{"compound": "Ti3Co3Ge2Si", "space_group": "P3", "system": "neutral Si-on-Ge antisite (next to 6 Co and 3 Ti), 27-atom cell, from the pure elements", "method": "DFT-r2SCAN", "remark": "doubtful: it includes the strain energy of another functional's geometry", "formation enthalpy [eV]": -0.72}